r2SCAN on HSE06 geometries predicts that C on O's site next to Sc on Hf's site in monoclinic HfO2 in P21/c (charge 0, spin 1/2, on the O site with 3 Hf at a mean 2.08 Å, about C1 symmetry, nucleus: O with 4 Hf at 2.11 to 2.27 Å, 2.55 Å from the atom with the most spin) has a spin density integrated over the atom's Voronoi cell of 0.031 electrons.